| Crystal | Space group | Case | Theory | Remark | Y 3d core-level binding energy shift relative to substitutional Y on the Hf site in charge state -1 [eV] | Initial-state contribution to the Y 3d core-level shift relative to substitutional Y on the Hf site in charge state -1 [eV] | Final-state contribution to the Y 3d core-level shift relative to Y on the Hf site in charge state -1 [eV] |
|---|---|---|---|---|---|---|---|
| monoclinic HfO2 | P21/c | Ta on Hf's site next to Y on Hf's site, charge 0, atom: Y with 7 O at 2.16 to 2.33 Å, part of the defect | r²SCAN ΔSCF | such values missed their lab check, which had only other elements | 0.30 | 0.31 | -0.01 |